DFT results

[rev-vdW-DF2] AsClSe (space group P6_3mc): cell length a = 3.730 Å, c = 12.08 Å, D_calc = 4.322 g/cc, avg. NN distance r_NN = 2.651 Å
[DFT-LDA] CGeSi2 (space group Pmn2_1), +2.4% axial strain along [010] at fixed cross-section: DOS within ~0.2 eV of E_F = 0.168 states/eV per atom, energy relative to the unstrained structure = 7.283 meV/atom, σ (uniaxial, tension positive) = 6.361 GPa
[HSE06 hybrid DFT] Ti3W5 (space group Pm): computed E_gap = 0.0 eV
[PET-OMat-S (machine-learned potential)] AgCuLa2 (space group P4/mmm): average volume per atom = 26 Å³/atom
[DFT (PBEsol)] Li5AgCu4 (space group Cmmm): min. optical phonon freq. at Γ (imag. as negative) = 59.83 1/cm
[PET-MAD-S 1.6 (machine-learned potential)] FrCsPtH2 (space group Cmcm) (remark: doubtful: it relaxed to a cell whose proportions differ from the given one's by over 8%): bulk modulus = 8 GPa
[SCAN] Al6IrRhTi (space group P4mm): DOS within ~0.2 eV of E_F = 0.531 states/eV per atom
[HSE06 hybrid DFT] Be2Zn2TeSe3 (space group Pm), +2% biaxial strain in the (100) plane, other dimensions held: computed E_g^dir = 2.247 eV, energy relative to the unstrained structure = 7.905 meV/atom, average in-plane stress (tensile positive) = 2.922 GPa
[r2SCAN+SOC] RbCaAuS2 (space group Cmme): computed E_gap = 2.4 eV
[HSE06 hybrid DFT] Cl4CuSr (space group I4/mcm) (remark: not the ground state): average volume per atom = 25 Å³/atom
[DFT (PBEsol)] Hf4ZnGeC2 (space group P-6m2) (remark: doubtful: the average over energy may be far from the value at the Fermi level itself, and can even change the other way): DOS within ~0.2 eV of E_F = 0.468 states/eV per atom
[HSE06 hybrid DFT] Fe2Co3Sn (space group P-3m1): average volume per atom = 13 Å³/atom